Computed values

## Ti4CdAlC2 (space group P-6m2)
PBEsol results
lowest optical-branch frequency at the BZ center (negative for an imaginary mode): 77.92 cm⁻¹

## ZrTaIr2Si2 (space group Pmn21)
PET-OMat-S (machine-learned potential) results
lowest optical-branch frequency at the BZ center (negative for an imaginary mode): 87.77 cm⁻¹

## Co3Au (space group Pm-3m)
PBEsol results
lowest optical-branch frequency at the BZ center (negative for an imaginary mode): 98.92 cm⁻¹

## Hf3Zr2TiN6 (space group C2/m)
PBEsol results
lowest optical-branch frequency at the BZ center (negative for an imaginary mode): 132.2 cm⁻¹